compound & space group & theory & mean atomic volume [A^3/atom] \\
\hline
orthorhombic Cd$_{2}$NiGaO$_{5}$ & Ima2, #46 & PBE+U & 12 \\
rhombohedral ordered Sn$_{0.8}$Ge$_{0.2}$Se$_{0.2}$Te$_{0.8}$ & R3m, #160 & MACE-MPA-0 (machine-learned potential) & 31 \\